Simulation summary

compound	symmetry	theory	remark	result
TaIr5	Cmmm	DFT-LDA	-	density of states within about 0.2 eV of the Fermi level 0.584 states/eV per atom
orthorhombic tantalum niobium tungsten silicide TaNbWSi6	Fmm2	GGA-PBEsol	-	density of states within about 0.2 eV of the Fermi level 0.263 states/eV per atom
monoclinic In4S5Sc2Te3	Pm	r²SCAN+rVV10	-	density of states within about 0.4 eV of the Fermi level 0.309 states/eV per atom
tetragonal potassium lithium silver selenide K4LiAg3Se4	I-42m	GGA-PBEsol	doubtful	static permittivity 11.7